GeTiO3 [R-3]
functional: PET-OMat-S (machine-learned potential)
volume per atom: 14.5 Å^3/atom

HfTiSi [Ima2]
functional: HSE
formation energy per atom: -0.74 eV atom⁻¹

ZnLuNO [Pmma]
functional: r²SCAN+D4
average electron effective mass: 0.26 m_e

K$_{2}$Ba$_{2}$BiSb [P-4m2], under biaxial strain of -2.25% in the (100) plane, other dimensions fixed
functional: GGA-PBEsol
remark: doubtful
static dielectric constant κ: 9.6

ScTiMn4 [F-43m]
functional: PBEsol+SOC
density of states within about 0.2 eV of the Fermi energy: 1.256 states/eV per atom
largest atomic spin magnetic moment: 0.438 μB
maximum absolute site-resolved orbital moment m$_{orb}$: 0.015 μB

Mo2PtRh [Cmmm]
functional: r²SCAN
density of states within about 0.2 eV of the Fermi energy: 0.681 states/eV per atom
mean carrier speed at the Fermi energy: 4.933 10⁵ m/s
orientationally averaged unscreened plasma frequency: 6.692 eV
direction-averaged ρλ: 7.562 10⁻¹⁶ Ω m²

Pd3Al [P63/mmc]
functional: EAM (force field)
remark: without LO-TO splitting
highest optical phonon frequency at Γ: 287 cm^-1

Ti$_{3}$S$_{4}$Te$_{2}$ [P3m1]
functional: rVV10
remark: without LO-TO splitting
highest optical phonon frequency at Γ: 350 cm^-1